Relaxed structures from a DFT study of these cases, among others:
- a bilayer of SnSSe (S-Sn-Se from the bottom) on ZrS2 in AbC AbC stacking; sites lettered from the bottom, anions in capitals, strained to a common lattice
- a bilayer of SnSSe (S-Sn-Se from the bottom) on ZrS2 in AbC BcA stacking; sites lettered from the bottom, anions in capitals, strained to a common lattice
- a bilayer of SnSSe (S-Sn-Se from the bottom) on ZrS2 midway between AbC AbC and AbC BcA stacking; sites lettered from the bottom, anions in capitals, strained to a common lattice
- a bilayer of SnSSe (S-Sn-Se from the bottom) on ZrS2 in AbC CaB stacking; sites lettered from the bottom, anions in capitals, strained to a common lattice
- a bilayer of SnSSe (S-Sn-Se from the bottom) on ZrS2 sliding from AbC AbC to AbC BcA stacking; sites lettered from the bottom, anions in capitals, strained to a common lattice
- a bilayer of SnSSe (S-Sn-Se from the bottom) on ZrS2 with its upper layer shifted 1/6 of the cell's long diagonal from AbC CaB stacking; sites lettered from the bottom, anions in capitals, strained to a common lattice
- a bilayer of SnSSe (S-Sn-Se from the bottom) on ZrS2 with its upper layer shifted 5/12 of the cell's long diagonal from AbC CaB stacking; sites lettered from the bottom, anions in capitals, strained to a common lattice
- a bilayer of SnSSe (S-Sn-Se from the bottom) on ZrS2 with its upper layer shifted 7/12 of the cell's long diagonal from AbC CaB stacking; sites lettered from the bottom, anions in capitals, strained to a common lattice

They can include metastable forms, forms that only their symmetry keeps from distorting, and reference structures, such as a clean host or a free molecule. Many lattices were held, and may come from another functional.

A free-standing sheet (3 S, 1 Se, 1 Sn and 1 Zr atoms), relaxed in r2SCAN+rVV10:
6
Lattice="3.2094 -1.8529 0 3.2094 1.8529 0 0 0 24" pbc="T T F"
S 0 0 7.208
Zr 2.14 0 8.637
S 4.279 0 10.065
S 4.279 0 13.725
Sn 0 0 15.183
Se 2.14 0 16.793

A free-standing sheet (3 S, 1 Se, 1 Sn and 1 Zr atoms), relaxed in r2SCAN+rVV10 with the layers' lateral shift held:
6
Lattice="3.2094 -1.8529 0 3.2094 1.8529 0 0 0 24" pbc="T T F"
S 0.001 0 7.348
Zr 2.142 0 8.777
S 4.276 0 10.205
S 5.359 0 13.585
Sn 1.066 0 15.043
Se 3.203 0 16.653

A free-standing sheet (3 S, 1 Se, 1 Sn and 1 Zr atoms), relaxed in r2SCAN+rVV10:
6
Lattice="3.2094 -1.8529 0 3.2094 1.8529 0 0 0 24" pbc="T T F"
S 0 0 7.535
Zr 2.14 0 8.964
S 4.279 0 10.394
S 0 0 13.398
Sn 2.14 0 14.855
Se 4.279 0 16.465

A free-standing sheet (3 S, 1 Se, 1 Sn and 1 Zr atoms), relaxed in r2SCAN+rVV10 with the layers' lateral shift held:
6
Lattice="3.2094 -1.8529 0 3.2094 1.8529 0 0 0 24" pbc="T T F"
S 6.418 0 7.502
Zr 2.139 0 8.93
S 4.281 0 10.36
S 0.527 0 13.432
Sn 2.677 0 14.889
Se 4.819 0 16.499

A free-standing sheet (3 S, 1 Se, 1 Sn and 1 Zr atoms), relaxed in r2SCAN+rVV10 with the layers' lateral shift held:
6
Lattice="3.2094 -1.8529 0 3.2094 1.8529 0 0 0 24" pbc="T T F"
S 0 0 7.46
Zr 2.139 0 8.889
S 4.28 0 10.318
S 1.064 0 13.473
Sn 3.211 0 14.93
Se 5.353 0 16.54

A free-standing sheet (3 S, 1 Se, 1 Sn and 1 Zr atoms), relaxed in r2SCAN+rVV10 with the layers' lateral shift held:
6
Lattice="3.2094 -1.8529 0 3.2094 1.8529 0 0 0 24" pbc="T T F"
S 0 0 7.466
Zr 2.14 0 8.894
S 4.278 0 10.323
S 1.604 0 13.468
Sn 3.744 0 14.925
Se 5.884 0 16.535

A free-standing sheet (3 S, 1 Se, 1 Sn and 1 Zr atoms), relaxed in r2SCAN+rVV10:
6
Lattice="3.2094 -1.8529 0 3.2094 1.8529 0 0 0 24" pbc="T T F"
S 0 0 7.487
Zr 2.14 0 8.915
S 4.279 0 10.344
S 2.14 0 13.447
Sn 4.279 0 14.904
Se 0 0 16.514

A free-standing sheet (3 S, 1 Se, 1 Sn and 1 Zr atoms), relaxed in r2SCAN+rVV10 with the layers' lateral shift held:
6
Lattice="3.2094 -1.8529 0 3.2094 1.8529 0 0 0 24" pbc="T T F"
S 6.418 0 7.336
Zr 2.137 0 8.765
S 4.282 0 10.193
S 3.203 0 13.597
Sn 5.351 0 15.055
Se 1.074 0 16.665

A free-standing sheet (3 S, 1 Se, 1 Sn and 1 Zr atoms), relaxed in rev-vdW-DF2:
6
Lattice="3.2093 -1.8529 0 3.2093 1.8529 0 0 0 24" pbc="T T F"
S 0 0 7.232
Zr 2.14 0 8.666
S 4.279 0 10.101
S 4.279 0 13.642
Sn 0 0 15.128
Se 2.14 0 16.77

A free-standing sheet (3 S, 1 Se, 1 Sn and 1 Zr atoms), relaxed in rev-vdW-DF2 with the layers' lateral shift held:
6
Lattice="3.2093 -1.8529 0 3.2093 1.8529 0 0 0 24" pbc="T T F"
S 0 0 7.363
Zr 2.143 0 8.798
S 4.275 0 10.233
S 5.361 0 13.51
Sn 1.066 0 14.997
Se 3.201 0 16.638

A free-standing sheet (3 S, 1 Se, 1 Sn and 1 Zr atoms), relaxed in rev-vdW-DF2:
6
Lattice="3.2093 -1.8529 0 3.2093 1.8529 0 0 0 24" pbc="T T F"
S 0 0 7.552
Zr 2.14 0 8.986
S 4.279 0 10.425
S 0 0 13.322
Sn 2.14 0 14.807
Se 4.279 0 16.447

A free-standing sheet (3 S, 1 Se, 1 Sn and 1 Zr atoms), relaxed in rev-vdW-DF2 with the layers' lateral shift held:
6
Lattice="3.2093 -1.8529 0 3.2093 1.8529 0 0 0 24" pbc="T T F"
S 6.418 0 7.515
Zr 2.138 0 8.949
S 4.281 0 10.386
S 0.525 0 13.359
Sn 2.678 0 14.845
Se 4.821 0 16.485

A free-standing sheet (3 S, 1 Se, 1 Sn and 1 Zr atoms), relaxed in rev-vdW-DF2 with the layers' lateral shift held:
6
Lattice="3.2093 -1.8529 0 3.2093 1.8529 0 0 0 24" pbc="T T F"
S 0 0 7.473
Zr 2.139 0 8.906
S 4.28 0 10.343
S 1.063 0 13.401
Sn 3.211 0 14.887
Se 5.354 0 16.528

A free-standing sheet (3 S, 1 Se, 1 Sn and 1 Zr atoms), relaxed in rev-vdW-DF2 with the layers' lateral shift held:
6
Lattice="3.2093 -1.8529 0 3.2093 1.8529 0 0 0 24" pbc="T T F"
S 0.001 0 7.474
Zr 2.14 0 8.907
S 4.278 0 10.344
S 1.603 0 13.401
Sn 3.745 0 14.887
Se 5.885 0 16.527

A free-standing sheet (3 S, 1 Se, 1 Sn and 1 Zr atoms), relaxed in rev-vdW-DF2:
6
Lattice="3.2093 -1.8529 0 3.2093 1.8529 0 0 0 24" pbc="T T F"
S 0 0 7.492
Zr 2.14 0 8.925
S 4.279 0 10.362
S 2.14 0 13.383
Sn 4.279 0 14.869
Se 0 0 16.509

A free-standing sheet (3 S, 1 Se, 1 Sn and 1 Zr atoms), relaxed in rev-vdW-DF2 with the layers' lateral shift held:
6
Lattice="3.2093 -1.8529 0 3.2093 1.8529 0 0 0 24" pbc="T T F"
S 6.418 0 7.345
Zr 2.138 0 8.779
S 4.282 0 10.215
S 3.202 0 13.529
Sn 5.352 0 15.015
Se 1.074 0 16.656

A free-standing sheet (3 S, 1 Se, 1 Sn and 1 Zr atoms), relaxed in optB86b-vdW:
6
Lattice="3.2044 -1.8501 0 3.2044 1.8501 0 0 0 24" pbc="T T F"
S 0 0 7.228
Zr 2.136 0 8.665
S 4.273 0 10.102
S 4.273 0 13.645
Sn 0 0 15.132
Se 2.136 0 16.773

A free-standing sheet (3 S, 1 Se, 1 Sn and 1 Zr atoms), relaxed in optB86b-vdW with the layers' lateral shift held:
6
Lattice="3.2044 -1.8501 0 3.2044 1.8501 0 0 0 24" pbc="T T F"
S 0.001 0 7.357
Zr 2.14 0 8.794
S 4.268 0 10.232
S 5.353 0 13.516
Sn 1.064 0 15.002
Se 3.196 0 16.644

A free-standing sheet (3 S, 1 Se, 1 Sn and 1 Zr atoms), relaxed in optB86b-vdW:
6
Lattice="3.2044 -1.8501 0 3.2044 1.8501 0 0 0 24" pbc="T T F"
S 0 0 7.545
Zr 2.136 0 8.981
S 4.273 0 10.422
S 0 0 13.329
Sn 2.136 0 14.814
Se 4.273 0 16.455

A free-standing sheet (3 S, 1 Se, 1 Sn and 1 Zr atoms), relaxed in optB86b-vdW with the layers' lateral shift held:
6
Lattice="3.2044 -1.8501 0 3.2044 1.8501 0 0 0 24" pbc="T T F"
S 6.408 0 7.508
Zr 2.135 0 8.944
S 4.274 0 10.384
S 0.524 0 13.366
Sn 2.673 0 14.852
Se 4.813 0 16.493

A free-standing sheet (3 S, 1 Se, 1 Sn and 1 Zr atoms), relaxed in optB86b-vdW with the layers' lateral shift held:
6
Lattice="3.2044 -1.8501 0 3.2044 1.8501 0 0 0 24" pbc="T T F"
S 0 0 7.466
Zr 2.136 0 8.903
S 4.273 0 10.342
S 1.061 0 13.407
Sn 3.206 0 14.894
Se 5.345 0 16.535

A free-standing sheet (3 S, 1 Se, 1 Sn and 1 Zr atoms), relaxed in optB86b-vdW with the layers' lateral shift held:
6
Lattice="3.2044 -1.8501 0 3.2044 1.8501 0 0 0 24" pbc="T T F"
S 0.001 0 7.467
Zr 2.137 0 8.903
S 4.272 0 10.343
S 1.601 0 13.407
Sn 3.739 0 14.893
Se 5.876 0 16.534

A free-standing sheet (3 S, 1 Se, 1 Sn and 1 Zr atoms), relaxed in optB86b-vdW:
6
Lattice="3.2044 -1.8501 0 3.2044 1.8501 0 0 0 24" pbc="T T F"
S 0 0 7.486
Zr 2.136 0 8.922
S 4.273 0 10.362
S 2.136 0 13.388
Sn 4.273 0 14.874
Se 0 0 16.514

A free-standing sheet (3 S, 1 Se, 1 Sn and 1 Zr atoms), relaxed in optB86b-vdW with the layers' lateral shift held:
6
Lattice="3.2044 -1.8501 0 3.2044 1.8501 0 0 0 24" pbc="T T F"
S 6.408 0 7.341
Zr 2.134 0 8.778
S 4.276 0 10.216
S 3.197 0 13.532
Sn 5.343 0 15.019
Se 1.073 0 16.66

A free-standing sheet (3 S, 1 Se, 1 Sn and 1 Zr atoms), relaxed in LDA:
6
Lattice="3.1611 -1.8251 0 3.1611 1.8251 0 0 0 24" pbc="T T F"
S 0 0 7.312
Zr 2.107 0 8.735
S 4.215 0 10.16
S 4.215 0 13.601
Sn 0 0 15.07
Se 2.107 0 16.69

A free-standing sheet (3 S, 1 Se, 1 Sn and 1 Zr atoms), relaxed in LDA with the layers' lateral shift held:
6
Lattice="3.1611 -1.8251 0 3.1611 1.8251 0 0 0 24" pbc="T T F"
S 0 0 7.454
Zr 2.11 0 8.877
S 4.212 0 10.303
S 5.279 0 13.458
Sn 1.05 0 14.929
Se 3.154 0 16.548

A free-standing sheet (3 S, 1 Se, 1 Sn and 1 Zr atoms), relaxed in LDA:
6
Lattice="3.1611 -1.8251 0 3.1611 1.8251 0 0 0 24" pbc="T T F"
S 0 0 7.658
Zr 2.107 0 9.08
S 4.215 0 10.513
S 0 0 13.253
Sn 2.107 0 14.723
Se 4.215 0 16.341

A free-standing sheet (3 S, 1 Se, 1 Sn and 1 Zr atoms), relaxed in LDA with the layers' lateral shift held:
6
Lattice="3.1611 -1.8251 0 3.1611 1.8251 0 0 0 24" pbc="T T F"
S 0 0 7.621
Zr 2.106 0 9.043
S 4.216 0 10.474
S 0.516 0 13.29
Sn 2.638 0 14.76
Se 4.749 0 16.379

A free-standing sheet (3 S, 1 Se, 1 Sn and 1 Zr atoms), relaxed in LDA with the layers' lateral shift held:
6
Lattice="3.1611 -1.8251 0 3.1611 1.8251 0 0 0 24" pbc="T T F"
S 0 0 7.571
Zr 2.107 0 8.993
S 4.215 0 10.422
S 1.046 0 13.341
Sn 3.163 0 14.812
Se 5.274 0 16.43

A free-standing sheet (3 S, 1 Se, 1 Sn and 1 Zr atoms), relaxed in LDA with the layers' lateral shift held:
6
Lattice="3.1611 -1.8251 0 3.1611 1.8251 0 0 0 24" pbc="T T F"
S 0 0 7.566
Zr 2.108 0 8.988
S 4.214 0 10.417
S 1.578 0 13.346
Sn 3.689 0 14.816
Se 5.797 0 16.435

A free-standing sheet (3 S, 1 Se, 1 Sn and 1 Zr atoms), relaxed in LDA:
6
Lattice="3.1611 -1.8251 0 3.1611 1.8251 0 0 0 24" pbc="T T F"
S 0 0 7.585
Zr 2.107 0 9.006
S 4.215 0 10.435
S 2.107 0 13.328
Sn 4.215 0 14.798
Se 0 0 16.417

A free-standing sheet (3 S, 1 Se, 1 Sn and 1 Zr atoms), relaxed in LDA with the layers' lateral shift held:
6
Lattice="3.1611 -1.8251 0 3.1611 1.8251 0 0 0 24" pbc="T T F"
S 6.322 0 7.433
Zr 2.107 0 8.856
S 4.216 0 10.283
S 3.157 0 13.479
Sn 5.27 0 14.949
Se 1.057 0 16.568

A free-standing sheet (3 S, 1 Se, 1 Sn and 1 Zr atoms), relaxed in r2SCAN+rVV10 with the layers' lateral shift held:
6
Lattice="3.2094 -1.8529 0 3.2094 1.8529 0 0 0 24" pbc="T T F"
S 3.209 1.851 7.409
Zr 2.139 -0.002 8.837
S 4.28 0.003 10.266
S 1.066 0.454 13.524
Sn 3.211 0.466 14.982
Se 5.351 0.469 16.592
